Simulation summary

crystal & space group & functional & result \\
\hline
LaHf2Ni & P4/mmm & r2SCAN+rVV10 & average volume per atom 21.0 Å³/atom \\
ordered LuAl0.5In0.5O3 & No. 14 & GGA-PBEsol & me* 0.37 m₀ \\